At the HSE06 level, a neutral Ru vacancy defect in tetragonal intermetallic Nb$_2$Ru in I4/mmm, no. 139 (ruthenium-rich, 27 atoms/cell) (remark: doubtful: it includes the strain energy of another functional's geometry) shows a formation energy of 2.82 eV.

At the PBEsol level, a neutral Te vacancy defect in orthorhombic In$_5$Bi$_2$Te (indium bismuth telluride) in Fmm2, no. 42 (32-atom cell, chemical potentials of the pure elements) shows a formation energy of 1.41 eV.

At the r2SCAN level, a neutral Hf vacancy defect (site 3 of 3) in trigonal Hf$_{10}$Ge$_7$ (hafnium germanide) in P$\bar{3}$1m, no. 162 (germanium-rich, 34 atoms/cell) shows a formation energy of 1.80 eV.

At the r2SCAN level, a neutral Ru vacancy defect in cubic intermetallic VRu$_2$Zn in Fm$\bar{3}$m, no. 225 (32-atom cell, chemical potentials of the pure elements) shows a formation energy of 1.90 eV.

According to MACE-MPA-0 (machine-learned potential), neutral antisite Mo on the Rh sublattice in cubic intermetallic Zr$_2$MoRh in Fm$\bar{3}$m, no. 225 (32-atom cell, chemical potentials of the pure elements) has a formation energy of 1.88 eV.

According to LDA, a neutral H interstitial in CsNaC2 in Pbcm (32-atom cell, from the pure elements) (remark: doubtful: it includes the strain energy of another functional's geometry) has a formation energy of 1.00 eV.

According to SevenNet-0+D3(BJ) (machine-learned potential), a neutral Li interstitial in monoclinic TeAsI in C2/m, no. 12 (36-atom cell, chemical potentials of the pure elements) has a formation energy of -1.62 eV.

According to AM05, neutral interstitial Cr in trigonal CrCdO$_6$I in P312, no. 149 (27-atom cell, chemical potentials of the pure elements) (remark: not the ground state; doubtful: it includes the strain energy of another functional's geometry) has a formation energy of -2.33 eV.

According to r2SCAN, a neutral Ca vacancy defect in rhombohedral intermetallic Ca$_2$Pt$_3$Zn in R$\bar{3}$m, no. 166 (24-atom cell, chemical potentials of the pure elements) has a formation energy of 2.10 eV.

According to r2SCAN, neutral antisite Al on the Ga sublattice in monoclinic Li$_3$AlGa$_2$O$_6$ (lithium aluminum gallium oxide) in C2/m, no. 12 (36-atom cell, chemical potentials of the pure elements) has a formation energy of -3.19 eV.

According to r2SCAN, neutral antisite Al on the Ni sublattice (site 1 of 3) in orthorhombic intermetallic CoNi$_3$Cu$_2$Al$_6$ in Amm2, no. 38 (24-atom cell, chemical potentials of the pure elements) has a formation energy of 1.67 eV.

At the r2SCAN+rVV10 level, a neutral Al vacancy defect (site 3 of 3) in monoclinic intermetallic Ti$_7$CuAl$_6$ in P2/m, no. 10 (28-atom cell, chemical potentials of the pure elements) (remark: doubtful: it includes the strain energy of another functional's geometry) shows a formation energy of 3.01 eV.

According to HSE06, neutral interstitial O in rhombohedral Ca$_2$BiTaO$_6$ (calcium bismuth tantalum oxide) in R$\bar{3}$, no. 148 (30-atom cell, chemical potentials of the pure elements) (remark: doubtful: the cells may differ in a second way, such as a distortion that only some of them made, so their differences needn't come from the stated change) has a formation energy of 0.43 eV.

According to PBEsol, a neutral La vacancy defect (13-fold site) in monoclinic La$_3$GeN in C2/m, no. 12 (30-atom cell, chemical potentials of the pure elements) has a formation energy of 0.89 eV.

According to PBEsol, a neutral Si vacancy defect (site 6 of 8) in monoclinic Ir$_3$PtNi$_4$Si$_8$ (iridium platinum nickel silicide) in Pm, no. 6 (32-atom cell, chemical potentials of the pure elements) has a formation energy of 2.70 eV.

According to HSE06, neutral antisite Nb on the Ni sublattice in cubic intermetallic NbCo$_4$Ni in F$\bar{4}$3m, no. 216 (24-atom cell, chemical potentials of the pure elements) (remark: doubtful: it includes the strain energy of another functional's geometry) has a formation energy of -1.20 eV.

At the PBEsol level, neutral antisite S on the Sn sublattice in rhombohedral PbSnS$_2$ (lead tin sulfide) in R$\bar{3}$m, no. 166 (32-atom cell, chemical potentials of the pure elements) shows a formation energy of 2.42 eV.

According to r2SCAN, a neutral La vacancy defect (site 3 of 3) in tetragonal La$_8$GeSe$_7$ in I4/mmm, no. 139 (32-atom cell, chemical potentials of the pure elements) has a formation energy of 2.72 eV.

At the PET-OMAD-S (machine-learned potential) level, a neutral W vacancy defect (site 2 of 3) in tetragonal intermetallic NbW$_6$Mo in P4/mmm, no. 123 (32-atom cell, chemical potentials of the pure elements) shows a formation energy of 4.12 eV.

According to LAK, a neutral Pb vacancy defect (site 2 of 2) in monoclinic Mg$_2$Pb$_3$S$_5$ (magnesium lead sulfide) in C2/m, no. 12 (40-atom cell, chemical potentials of the pure elements) (remark: doubtful: it includes the strain energy of another functional's geometry) has a formation energy of 2.16 eV.

According to SevenNet-0 (machine-learned potential), neutral antisite Cu on the Ag sublattice (next to 6 Ag and 6 Cu) in trigonal intermetallic Ag$_5$Cu$_4$ in P31m, no. 157 (silver-rich, 27 atoms/cell) has a formation energy of -0.19 eV.

At the HSE06 level, a neutral Au interstitial in orthorhombic tantalum pentoxide in Cmmm, no. 65 (28-atom cell, chemical potentials of the pure elements) (remark: doubtful: it includes the strain energy of another functional's geometry) shows a formation energy of 3.97 eV.

At the r2SCAN level, a neutral Zr vacancy (site 2 of 3) in Zr5C3N2 in R-3m (40-atom cell, from the pure elements) shows a formation energy of 5.96 eV.

According to r2SCAN, a neutral Ta vacancy defect in trigonal Ti$_5$TaAl$_2$C$_4$ (titanium tantalum aluminum carbide) in P$\bar{3}$m1, no. 164 (48-atom cell, chemical potentials of the pure elements) has a formation energy of 5.72 eV.

According to r2SCAN-L, a neutral La vacancy in Mg6LaIn2 in P4/mmm (36-atom cell, from the pure elements) (remark: doubtful: it includes the strain energy of another functional's geometry) has a formation energy of 3.13 eV.

At the r2SCAN+D3(BJ) level, neutral antisite Se on the S sublattice (site 4 of 4) in trigonal Hf$_2$SnS$_4$Se$_2$ in P3m1, no. 156 (36-atom cell, chemical potentials of the pure elements) shows a formation energy of 0.52 eV.

At the r2SCAN+rVV10+SOC level, a neutral Zn vacancy defect in cubic RhZnSb (rhodium zinc antimonide) in F$\bar{4}$3m, no. 216 (24-atom cell, chemical potentials of the pure elements) (remark: doubtful: it includes the strain energy of another functional's geometry) shows a formation energy of 1.08 eV.

At the LAK level, a neutral Se vacancy defect (next to 4 Zn) in monoclinic ordered Mg$_{0.5}$Zn$_{0.5}$Se in Cm, no. 8 (32-atom supercell under +0.8% (10$\bar{1}$0) biaxial strain ({211} of the parent cubic lattice), pure-element chemical potentials) (remark: doubtful: it includes the strain energy of another functional's geometry) shows a formation energy of 3.82 eV.

According to PET-OMat-S (machine-learned potential), a neutral N vacancy defect (next to 3 Sc and 3 Zr) in trigonal Sc$_3$ZrSn$_2$N$_2$ (scandium zirconium tin nitride) in P3m1, no. 156 (32-atom cell, chemical potentials of the pure elements) has a formation energy of 4.50 eV.

At the HSE06 level, a neutral Sc vacancy defect (15-fold site) in orthorhombic Sc$_3$IrO (scandium iridium oxide) in Cmcm, no. 63 (30-atom cell, chemical potentials of the pure elements) (remark: doubtful: it includes the strain energy of another functional's geometry) shows a formation energy of 2.46 eV.

According to r2SCAN+SOC, a neutral Au vacancy defect in orthorhombic intermetallic Mg$_2$Pt$_5$Au in Pbam, no. 55 (32-atom cell, chemical potentials of the pure elements) (remark: doubtful: it includes the strain energy of another functional's geometry) has a formation energy of 1.35 eV.

At the r2SCAN level, a neutral Li interstitial in orthorhombic ordered In$_{0.125}$Ga$_{0.875}$Sb in Pmm2, no. 25 (32-atom cell, chemical potentials of the pure elements) (remark: doubtful: it includes the strain energy of another functional's geometry) shows a formation energy of -0.05 eV.